According to DFT-PBE, Pt4SiGe3 in Pm has an average bond length from Si to its 8 closest atoms of 2.672 angstrom and an average bond length from Ge to its 8 closest atoms of 2.717 angstrom.

At the DFT-PBEsol level, monoclinic PtPdNi2Si2Ge2 in Pm, no. 6 shows an average bond length from Si to its 8 closest atoms of 2.546 angstrom and an average bond length from Ge to its 8 closest atoms of 2.565 angstrom.

According to DFT-PBEsol, orthorhombic Pd2SiGe in Pmc21, no. 26 has an average bond length from Si to its 8 closest atoms of 2.612 angstrom.